DFT results

When Ti5Os (C2/m) is calculated with r²SCAN, the ratio of the second-largest to the largest principal plasma energy is 0.87, the solar absorptance α_s (flat surface) is 44 %, the visible light transmittance of a film 10 nm thick is 19 %, the −ε′/ε″ (633 nm) is 0.00, the R(633 nm) is 51 % and the reflectance contrast between polarisations at 633 nm is 3 points.
We ran r2SCAN+rVV10 on InTi3Se6 (P-3m1) and found that its ratio of the second-largest to the largest principal plasma energy is 1, its solar absorptance α_s (flat surface) is 58 %, its visible light transmittance of a film 10 nm thick is 48 %, its −ε′/ε″ (1550 nm) is 0.00, its R(1550 nm) is 52 % and its reflectance contrast between polarisations at 1550 nm is 18 points.
We ran r²SCAN on Lu2Mo2C3 (C2/m) and found that its ratio of the second-largest to the largest principal plasma energy is 0.80, its solar absorptance α_s (flat surface) is 50 %, its visible light transmittance of a film 10 nm thick is 29 %, its −ε′/ε″ (633 nm) is 0.00, its R(633 nm) is 46 % and its reflectance contrast between polarisations at 633 nm is 10 points.
We ran r²SCAN on ThAuSi (P-6m2) and found that its ratio of the second-largest to the largest principal plasma energy is 0.89, its solar absorptance α_s (flat surface) is 52 %, its visible light transmittance of a film 200 nm thick is 0.00 %, its −ε′/ε″ (555 nm) is 0.00, its R(555 nm) is 46 % and its reflectance contrast between polarisations at 555 nm is 7 points.